First-principles data

DFT-LDA gives Li_i⁰ in Na2NiH4 (I4/mmm) (35-site supercell) an electronic density of states near the Fermi level (within about 0.4 eV) of 0.165 states/eV per atom. r2SCAN meta-GGA predicts that Vac_Zn⁰ in V2Co2Zn (P4/mbm) (30-site supercell) has an electronic density of states near the Fermi level (within about 0.4 eV) of 0.790 states/eV per atom. r2SCAN meta-GGA predicts that Ti2NiPtAl10 (I4/mmm) has an electronic density of states near the Fermi level (within about 0.4 eV) of 0.446 states/eV per atom and an enthalpy of mixing ΔH_mix from the P4/mmm end members TiNiAl5 and TiPtAl5 of 1.750 meV per atom. r²SCAN+SOC gives LiCuAg3Zn4 (Imm2) an electronic density of states near the Fermi level (within about 0.4 eV) of 0.256 states/eV per atom and an enthalpy of mixing ΔH_mix from the I4/mmm end members LiAg4Zn4 and LiCu4Zn4 of 19.38 meV per atom. HSE06 hybrid DFT predicts that ordered MoVS2.5Te1.5 (P3m1) has an electronic density of states near the Fermi level (within about 0.4 eV) of 0.163 states/eV per atom, a near-EF spin polarization of 21.71 % and a largest local spin magnetic moment μ_spin of 1.276 μ_B. DFT-LDA predicts that 4H-niobium(IV) selenide (P-6m2) has an electronic density of states near the Fermi level (within about 0.4 eV) of 0.711 states/eV per atom. DFT (PBEsol) predicts that Ca_Mg in MgW2O6 (Pmn21) (substitution level 1/4) has an electronic density of states near the Fermi level (within about 0.4 eV) of 0.283 states/eV per atom. N12 predicts that Al_Cr in beta-chromium heminitride (substitution level 1/18) has an electronic density of states near the Fermi level (within about 0.4 eV) of 1.050 states/eV per atom. r2SCAN meta-GGA predicts that Ga_Au (4-fold site) in La2IrAu3Al4 (C222) (substitution level 1/9) (remark: doubtful: the average over energy may be far from the value at the Fermi level itself, and can even change the other way) has an electronic density of states near the Fermi level (within about 0.4 eV) of 0.520 states/eV per atom. HSE06 hybrid DFT gives Hf_Mo in A15 trimolybdenum silicide (Pm-3n) (8.33% Hf-doped) an electronic density of states near the Fermi level (within about 0.4 eV) of 0.378 states/eV per atom. r2SCAN meta-GGA gives W4Mo4CoNi (P1) an electronic density of states near the Fermi level (within about 0.4 eV) of 0.827 states/eV per atom, a near-EF spin polarization of 3.42 %, a largest local spin magnetic moment μ_spin of 1.820 μ_B and an enthalpy of mixing ΔH_mix from the Cm end members W2Mo2Co and W2Mo2Ni of 0.184 meV per atom. r²SCAN+SOC predicts that Hf5IrGa2 (Fmmm) has an electronic density of states near the Fermi level (within about 0.4 eV) of 0.956 states/eV per atom. HSEsol predicts that Mo_Ru⁰ in Mo3Ru (Pm-3n) (32-site supercell) has an electronic density of states near the Fermi level (within about 0.4 eV) of 0.808 states/eV per atom. r2SCAN meta-GGA gives ordered Ta0.5Nb0.5W0.5Mo0.5 (Cmm2) an electronic density of states near the Fermi level (within about 0.4 eV) of 0.675 states/eV per atom. r2SCAN meta-GGA predicts that a neutral Fe vacancy in YFe2BSi (I4mm) (25-atom cell) has an electronic density of states near the Fermi level (within about 0.4 eV) of 0.544 states/eV per atom, a near-EF spin polarization of -10.62 %, a total spin magnetic moment of the cell of 16.7 μ_B and a largest local spin magnetic moment μ_spin of 2.247 μ_B. r²SCAN+SOC predicts that La4GePTe2 (P2/m) has an electronic density of states near the Fermi level (within about 0.4 eV) of 0.324 states/eV per atom. HSE06 hybrid DFT predicts that V_Cs⁰ in Cs2ZnF5 (P4/mmm) (32-site supercell) (remark: doubtful: the average over energy may be far from the value at the Fermi level itself, and can even change the other way) has an electronic density of states near the Fermi level (within about 0.4 eV) of 0.432 states/eV per atom. DFT (PBEsol) predicts that Nb2GaN (P63/mmc) has an electronic density of states near the Fermi level (within about 0.4 eV) of 0.480 states/eV per atom. DFT (PBEsol) predicts that Li_Mg in MgLa2Pd3As4 (P-4m2) (substitution level 1/4) has an electronic density of states near the Fermi level (within about 0.4 eV) of 0.346 states/eV per atom. WC gives Pd5Sn (Cmme) an electronic density of states near the Fermi level (within about 0.4 eV) of 0.813 states/eV per atom. HISS predicts that V_Pd⁰ in L12 YPd3 (32-site supercell) has an electronic density of states near the Fermi level (within about 0.4 eV) of 0.237 states/eV per atom. r²SCAN+SOC predicts that V_Ba⁰ (14-fold site) in Ba4CaInAl5 (P-6m2) (44-site supercell) has an electronic density of states near the Fermi level (within about 0.4 eV) of 0.581 states/eV per atom. r2SCAN meta-GGA predicts that Mg4Al7Ge (C2) (intermediate defect pair) has an electronic density of states near the Fermi level (within about 0.4 eV) of 0.404 states/eV per atom. SOGGA predicts that Ba4GaFeSe2 (Pm) has an electronic density of states near the Fermi level (within about 0.4 eV) of 0.864 states/eV per atom, a near-EF spin polarization of -29.73 % and a largest local spin magnetic moment μ_spin of 2.628 μ_B. HSE06 hybrid DFT predicts that Pd5Al6 (C2/m) has an electronic density of states near the Fermi level (within about 0.4 eV) of 0.259 states/eV per atom. r²SCAN+SOC gives Mg_In in La4InGa2 (R-3m) (substitution level 1/4) an electronic density of states near the Fermi level (within about 0.4 eV) of 0.880 states/eV per atom. SCAN+rVV10 predicts that NbBSe (R-3m) (remark: doubtful) has an electronic density of states near the Fermi level (within about 0.4 eV) of 0.180 states/eV per atom. DFT-LDA predicts that Bi_Fe in Cu3FeS4 (I-42m) (substitution level 1/4) has an electronic density of states near the Fermi level (within about 0.4 eV) of 0.614 states/eV per atom, a near-EF spin polarization of 14.94 %, a total spin magnetic moment of the cell of 8.876 μ_B and a largest local spin magnetic moment μ_spin of 2.871 μ_B. r2SCAN meta-GGA gives Ti2FeCoSb2 (I-42d) an electronic density of states near the Fermi level (within about 0.4 eV) of 0.356 states/eV per atom, a near-EF spin polarization of -72.89 % and a largest local spin magnetic moment μ_spin of 1.839 μ_B. HSE06 hybrid DFT predicts that Ni_Cr in Cr2Rh (Fd-3m) (substitution level 1/16) has an electronic density of states near the Fermi level (within about 0.4 eV) of 0.505 states/eV per atom. rev-vdW-DF2 predicts that Y10Ga3As3 (P-62m) has an electronic density of states near the Fermi level (within about 0.4 eV) of 0.754 states/eV per atom. r2SCAN meta-GGA predicts that ZrTaNb2 (P4/mmm) has an electronic density of states near the Fermi level (within about 0.4 eV) of 1.413 states/eV per atom.